Computed values

* amorphous In-Ga-Zn oxide (In:Ga:Zn = 2:3:1), defect-free: r2SCAN with semicore states (remark: such values missed their lab check; a learned potential made the glass) site- and sample-averaged magnitude of the quadrupolar coupling C_Q for ¹⁷O (8 quenched samples) 4.16 MHz, lower end of the range of mean ¹⁷O C_Q magnitudes across 8 quenched samples 3.93 MHz, average absolute oxygen-17 quadrupole coupling constant C_Q (largest of 8 quenched samples) 4.36 MHz, 1σ sample-to-sample spread in the mean absolute ¹⁷O quadrupolar coupling constant C_Q across 8 quenched samples 0.15 MHz, mean size of the quadrupole coupling C_Q of ⁶⁷Zn, mean over 8 quenched samples 22.3 MHz, mean size of the quadrupole coupling C_Q of ⁶⁷Zn, lowest of 8 quenched samples 19.9 MHz